Simulation summary

As measured, unstrained Ag2O (Pn-3m) has a band gap of 1.2 eV.
Q: What does HSE06 hybrid DFT give for cuprite-type argentous oxide (-1.5% biaxial strain in the (001) plane, other dimensions held)?
A: The theoretical electronic band gap is 1.28 eV.

Task: estimate the vdW-DF2 result for CdI2-type titanium(IV) telluride.
Answer: mean density of states in a window of roughly ±0.2 eV centred on E_F 0.570 states/eV per atom and mean Fermi velocity ⟨v_F⟩ 2.464 10⁵ m/s